α-quartz O₂Si (space group P3₂21), Sn replacing Si, charge -1, spin 1/2, about C1 symmetry, nucleus: O with 1 Si at 1.57 Å and 1 Sn at 1.99 Å, 1.99 Å from the atom with the most spin; r2SCAN on HSE06 geometries (remark: a lower, rearranged state exists); ¹⁷O quadrupole coupling constant -4.89 MHz; N↑ − N↓ in the atom's Voronoi cell 0.021 electrons